Simulation summary

crystal; symmetry; method; bulk modulus K [GPa]
In4AlAs2Sb3; R3m; PET-OMAD-S (machine-learned potential); 46
SnGeSi2O8; Pm; MACE-MPA-0 (machine-learned potential); 228